crystal & system & method & remark & C_Q(¹⁷O) [MHz] \\
\hline
amorphous In-Ga mixed oxide with a molar In-to-Ga ratio of 1:2 & O atom (bonded to 1 In and 2 Ga; to 2 In and 2 Ga without the defect; 3.27 Å from the defect) at an O vacancy holding one H (charge -1; as H on metal; the missing O was bonded to 1 In and 2 Ga; nearest metals Ga at 1.8 Å, In at 2.1 Å, Ga at 2.4 Å, In at 3.0 Å and Ga at 3.6 Å) & LAK on r2SCAN geometries & such values missed their lab check; a learned potential made the glass; it may ionize in a larger cell; metals trap two of the electrons, and in HSE06 such forms are almost never as stable as charge +1 & -3.35 \\